Simulation summary

DFT-HSE06 run on monoclinic Zr3Fe3Mn2Y4Sr4O24 in No. 9 finished: formation energy per atom = -2.91 eV/atom
r2SCAN+rVV10 run on monoclinic Fe2SeS2 in No. 14 finished: formation energy per atom = -0.42 eV/atom
r2SCAN+rVV10 run on triclinic SnSe7 in No. 1 finished: formation energy per atom = -0.13 eV/atom
DFT-r2SCAN run on trigonal MoLa2O6 in No. 147 finished: formation energy per atom = -3.08 eV/atom
DFT-r2SCAN run on tetragonal TiSi3 in No. 129 finished: formation energy per atom = -0.18 eV/atom
DFT-HSE06 run on monoclinic MnLaBaF7 in No. 14 finished: formation energy per atom = -3.82 eV/atom
DFT-r2SCAN run on trigonal Sn6Ag3As in No. 164 finished: formation energy per atom = 0.13 eV/atom
DFT-r2SCAN run on ZrTi3Mo2Fe12 in P-62m finished: formation energy per atom = -0.07 eV/atom
r2SCAN+D4 run on rhombohedral GeSb2Po2Se2 in No. 166 finished: formation energy per atom = -0.13 eV/atom
DFT-r2SCAN run on monoclinic ZrGa2AgO6 in No. 7 finished: formation energy per atom = -2.13 eV/atom
DFT-r2SCAN run on Hf2B in P-3m1 finished: formation energy per atom = -0.32 eV/atom
DFT-r2SCAN run on orthorhombic IrYB in No. 61 finished: formation energy per atom = -0.83 eV/atom
r2SCAN+U run on LuCu3CrTc3O12 in R-3 finished: formation energy per atom = -1.81 eV/atom
DFT-r2SCAN run on α-TeO2 in P41212 finished: formation energy per atom = -1.06 eV/atom [lab value: formation enthalpy = -77.1 kcal/mol (298 K)]
DFT-r2SCAN run on tetragonal Zr2Na2As2O in No. 139 finished: formation energy per atom = -1.47 eV/atom
r2SCAN+U run on monoclinic OsCrSr2O6 in No. 12 finished: formation energy per atom = -2.45 eV/atom
r2SCAN+rVV10 run on trigonal Li2Y2Ge2Mo9O24 in No. 156 finished: formation energy per atom = -2.30 eV/atom
r2SCAN+rVV10 run on Ag2RuSiSe5 in P-1, no spin finished: formation energy per atom = -0.21 eV/atom
r2SCAN+U run on rhombohedral Sc2O3 in No. 167 finished: formation energy per atom = -3.91 eV/atom [lab value: Sc2O3 (Ia-3): formation enthalpy = -1908 kJ/mol]
DFT-r2SCAN run on monoclinic Au3YP2 in No. 12 finished: formation energy per atom = -0.62 eV/atom
DFT-r2SCAN run on tetragonal CoFeSi4 in No. 123, without spin polarization finished: formation energy per atom = -0.23 eV/atom
DFT-r2SCAN run on TiNbC2 in R-3m finished: formation energy per atom = -0.84 eV/atom
r2SCAN+rVV10 run on AgCu2AsO4 in P-1 finished: formation energy per atom = -0.85 eV/atom
r2SCAN+rVV10 run on tetragonal BiNi3N in No. 139 finished: formation energy per atom = 0.03 eV/atom